Calculated properties

MoTe4Br, atomically thin sheet, uniaxially strained in-plane by +2%, normal to a shortest lattice vector, remaining dimensions unchanged; r2SCAN; ionization potential 5.24 eV
Y2Te2S, atomically thin sheet; PBE; ionization potential 5.70 eV
Ga2Tl2S3Te, atomically thin sheet; HSE06 (remark: doubtful); ionization potential 5.90 eV
V2O5, sheet, -1.2% uniaxial strain along a shortest lattice vector; PBE; ionization potential 8.83 eV
CdF2, sheet; PBEsol; ionization potential 8.69 eV
ZrS2, atomically thin sheet; PBE; ionization potential 6.45 eV
ordered Sn0.5Ge0.5S, atomically thin sheet, lattice fixed to that of SnGeSe2; LDA; ionization potential 5.54 eV
InSe, atomically thin sheet; HSE06@PBE; ionization potential 6.38 eV
Hf3Se5S, atomically thin sheet, +1.6% in-plane biaxial strain; PBE; ionization potential 5.82 eV
Mo3S4Se2, atomically thin sheet, -1% in-plane biaxial strain; PBE (remark: doubtful); ionization potential 5.89 eV
Sn2Hf2TeS3Se4, atomically thin sheet; PBE; ionization potential 5.86 eV
La2MnSe2Te2, atomically thin sheet; PBE; ionization potential 5.92 eV
WTeS, atomically thin sheet; PBE; ionization potential 4.92 eV
SrSbSe2F, atomically thin sheet; r2SCAN; ionization potential 4.78 eV
GaTe, atomically thin sheet, -0.75% uniaxial strain along the shortest lattice vector; PBEsol; ionization potential 5.37 eV
ordered W0.5Mo0.5S2, atomically thin sheet; optB88-vdW; ionization potential 6.11 eV
ScSbSeTe2, atomically thin sheet, lattice fixed to that of AsSbSeTe2; LDA; ionization potential 5.36 eV
GaS, sheet, +2.4% biaxial strain in its plane; PBE; ionization potential 6.08 eV
Ga6Te3Se2S, atomically thin sheet, +2% in-plane biaxial strain; HSE06@PBE (remark: doubtful); ionization potential 6.03 eV
TiSSe, atomically thin sheet; r2SCAN; ionization potential 6.49 eV
GeS, atomically thin sheet; HSE06@PBE; ionization potential 4.64 eV
In5GaSe6, sheet; HSE06 (remark: doubtful); ionization potential 6.38 eV
Ge2SSe, sheet; WC; ionization potential 4.60 eV
GeSSe, atomically thin sheet, +1.6% in-plane biaxial strain; HSE06 (remark: doubtful); ionization potential 6.24 eV